{"formula": "amorphous InGaZnO4", "case": "O atom (bonded to 2 In and 2 Zn; 3.42 Å from the defect) at an O vacancy (charge 0; the missing O was bonded to 2 In and 1 Ga; nearest metals Ga at 1.7 Å, In at 1.9 Å, In at 2.7 Å, In at 3.5 Å and In at 3.6 Å)", "xc": "DFT (r2SCAN)", "remark": "such values missed their lab check; a learned potential made the glass", "C_Q(¹⁷O) [MHz]": -3.31, "electric field gradient asymmetry parameter": 0.29}